| compound | space group | case | functional | remark | surface energy [J/m^2] |
|---|---|---|---|---|---|
| GaAlN2 | Pmn21 | (100) surface, 9.4 Å film | GGA-PBEsol | - | 2.14 |
| Ti$_{2}$Ga(10$\bar{1}$0) surface | P6$_{3}$/mmc | 7.8 Å thick | PET-OMat-S (machine-learned potential) | - | 1.98 |
| wurtzite CdTe | P63mc | (11-20) surface, 11.6 Å film | PET-OMat-S+D3(BJ) (machine-learned potential) | - | 0.33 |
| WMo$_{2}$CrN$_{4}$(11$\bar{2}$0) surface | P$\bar{3}$m1 | 4.2 Å thick | GGA-PBE | doubtful: it includes the strain energy of another functional's geometry | 2.34 |